compound; space group; system; method; remark; density of states within about 0.2 eV of the Fermi level [states/eV per atom]
intermetallic Au₄Ag₃Sn₂ (100) surface; C2/m, no. 12; film 4.4 angstroms in thickness; LDA; doubtful; 0.499
CrB-type SrGe (001) surface; -; film 18.6 angstroms in thickness; r²SCAN+SOC; -; 0.190
Ta2CSeTe; P3m1; -; rev-vdW-DF2; -; 0.199
HfFeGe; P4/nmm; -; r²SCAN+rVV10; -; 0.508
intermetallic Rh₃Sn₄; C2/m, no. 12; -; r²SCAN+rVV10; -; 0.447
Fe3C-type Pt₃Si (100) surface; -; film 13.8 angstroms in thickness; HSE06; -; 0.263
intermetallic Ta₂Nb₂Mn (001) surface; I4/mmm, no. 139; film 8.1 angstroms in thickness; vdW-DF-cx; -; 1.453
intermetallic Co₂AgSn₄ (0001) surface; R3̄m, no. 166; film 9.0 angstroms in thickness; HSE06; doubtful; 0.426